PBEsol+D3 run on tetragonal Cd7STe6 in I-4m2 finished: calculated bandgap energy = 0.6 eV
DFT-HSE06 run on tetragonal TiSiO4 in I41/a, +4.5% strain along the [110] axis, no transverse cell relaxation finished: calculated bandgap energy = 3.9 eV
DFT-HSE06 run on trigonal Cu2GaScO4 in P-3m1, in the unit cell of Cu2GaAlO4 finished: calculated bandgap energy = 3.1 eV
DFT-HSE06 run on HgTe in P3221 finished: calculated bandgap energy = 1.3 eV [measured: HgTe (F-43m): band gap 0.0 eV (300 K)]
DFT (LDA) run on triclinic C5H6N2O4 in P-1 finished: calculated bandgap energy = 3.1 eV
r²SCAN+SOC run on tetragonal TiCoNi2Al4 in P4/mmm finished: calculated bandgap energy = 0.0 eV
rSCAN run on TaRhCoZn in I-4m2 finished: calculated bandgap energy = 0.0 eV
r²SCAN+SOC run on orthorhombic Pt2CoPdNi4Si4 in Fmm2 finished: calculated bandgap energy = 0.0 eV
mBEEF run on tetragonal Y4PtNi3 in I4/mmm finished: calculated bandgap energy = 0.0 eV
DFT-PBEsol run on tetragonal Y2Zn2In in P4/mbm finished: calculated bandgap energy = 0.0 eV
DSH run on monoclinic C6H4Br2O2S in Pc finished: calculated bandgap energy = 5.9 eV
DFT-PBEsol run on trigonal Zn5HgSe3Te3 in P3m1, in the unit cell of Cd5HgSe3Te3 finished: calculated bandgap energy = 0.0 eV